| compound | symmetry | functional | cell volume per atom [A^3/atom] |
|---|---|---|---|
| La$_2$Rh | P$\bar{3}$m1 | r²SCAN+rVV10 | 33 |